Computed values

PET-OMat-S (machine-learned potential) predicts that InAl4As4Sb (space group I-4m2) (on the lattice of GaAl4As4Sb) has a bulk elastic modulus of 72 GPa.
DFT-PBEsol predicts that Na3Ba3Sb2Bi (space group P-62m) has a bulk elastic modulus of 28 GPa.
DFT-r2SCAN gives Cs6O2ClBr (space group Cmmm) (on the lattice of Rb6O2ClBr) a bulk elastic modulus of 35 GPa.
DFT (LDA) gives Fe7Si (space group I4/mmm) a bulk elastic modulus of 251 GPa.
SevenNet-0 (machine-learned potential) gives AsSb (space group C2/m) a bulk elastic modulus of 29 GPa.
DFT-PBEsol gives Ga2AlAs3 (space group C222) a bulk elastic modulus of 70 GPa.
Measurements on O (solid) find a bulk modulus of 2.2 GPa. rVV10 gives O (space group Cmcm) (started as P-1) a bulk elastic modulus of 17 GPa.
r²SCAN+rVV10 predicts that Hf4TiSSe9 (space group P3m1) has a bulk elastic modulus of 36 GPa.
MACE-MPA-0 (machine-learned potential) predicts that WCo8 (space group I4/mmm) has a bulk elastic modulus of 219 GPa.
DFT-PBEsol predicts that Ba2PdAu3Ga4 (space group P-4m2) has a bulk elastic modulus of 75 GPa.
PET-OMat-S (machine-learned potential) predicts that Y4InS3 (space group I4/mmm) has a bulk elastic modulus of 72 GPa.
DFT-r2SCAN predicts that Ca2Sc3Se6 (space group C2/m) has a bulk elastic modulus of 56 GPa.
DFT-PBEsol gives Sn2GeSi5 (space group Imm2) a bulk elastic modulus of 71 GPa.
PET-OMat-S (machine-learned potential) gives MoNi2Ag (space group P4/mmm) a bulk elastic modulus of 156 GPa.
DFT-PBEsol gives Ca2CrAs3 (space group P-1) a bulk elastic modulus of 51 GPa.
DFT-PBEsol predicts that CoCu (space group P-3m1) has a bulk elastic modulus of 198 GPa.
DFT-r2SCAN gives BeAg2GeO4 (space group I-4) a bulk elastic modulus of 130 GPa.
DFT-r2SCAN predicts that Fe7Co (space group I4/mmm) has a bulk elastic modulus of 183 GPa.
PET-OMAD-S (machine-learned potential) gives enargite-type Cu3PSe4 a bulk elastic modulus of 74 GPa.
PET-OMat-S (machine-learned potential) predicts that Nb4WB6 (space group Cmmm) has a bulk elastic modulus of 266 GPa.
PET-OMAD-S (machine-learned potential) predicts that CaPdIn6 (space group P4/mmm) has a bulk elastic modulus of 53 GPa.
DFT-r2SCAN predicts that RbGdSeS (space group P2/m) (on the lattice of CsGdSeS) has a bulk elastic modulus of 30 GPa.
BEEF-vdW gives L12 TiIr3 (space group Pm-3m) (at 2 GPa) a bulk elastic modulus of 293 GPa.
PET-OMat-S (machine-learned potential) gives Mo2Cu3 (space group P4/nmm) a bulk elastic modulus of 176 GPa.